Computed values

* bare Cu(100) surface, N atom (in H8NSi3; bonded to 3 Si, and to Cu of the surface) of reacted trisilylamine (split into H8NSi3 (on Cu) and H (on Cu)), coverage 0.99 per nm²: r2SCAN ΔSCF on r2SCAN+rVV10 geometries (remark: its lab check passed, but had no case like this; other products may be lower) N 1s BE (vs. E_F, one-point calibration to experiment) 397.88 eV
* bare β-Si3N4(0001), N atom (in C11H22HfN3; bonded to 2 C and Hf) of reacted HfCp(NMe2)3 (split into C11H22HfN3 (on N and Si) and H (on N)), coverage 0.67 per nm²: HSE06 ΔSCF on r2SCAN+rVV10 geometries (remark: its lab check passed, but had no case like this; the surface is metastable, as it has a lower form; other products may be lower) N 1s core ionization energy (relative to the vacuum level of the surface with no adsorbate, calibrated using one experimental peak) 403.93 eV, N 1s core-level shift with respect to the substrate line 1.27 eV
* α-cristobalite SiO2(101) with 4.9 F per nm², N atom (bonded to 2 H and N) of intact adsorbed N2H4, coverage 0.61 per nm²: PBEsol ΔSCF on r2SCAN+rVV10 geometries (remark: its lab check passed, but had no case like this) N 1s core ionization energy (relative to the vacuum level of the surface with no adsorbate, calibrated using one experimental peak) 407.13 eV
* bare, unpassivated (-111) surface of the monoclinic polymorph of HfO2, N atom (in C8H24N4Ta; bonded to 2 C and Ta, and to Hf of the surface; one of 2 alike) of the adsorbed product of the step Ta(NMe2)5 → Ta(NMe2)4* + NMe2*, coverage 0.76 per nm²: PBEsol ΔSCF on r2SCAN+rVV10 geometries (remark: its lab check passed, but had no case like this; the product may have lower forms) N 1s core ionization energy (relative to the vacuum level of the surface with no adsorbate, calibrated using one experimental peak) 403.62 eV